formula	system	theory	remark	segregation energy from the same defect in bulk NiAl (negative if bound) [eV]
diffusion of the interstitial H along the coincidence interface of NiAl(110) with Ta-terminated WC-type TaN(0001)	13:20 heterointerface supercell, azimuthal angle 16.1°, misfit strain of 1.5% and -0.6% accommodated in TaN	DFT-PBEsol	the same calculation in r2SCAN missed its lab check; an idealized interface	-0.82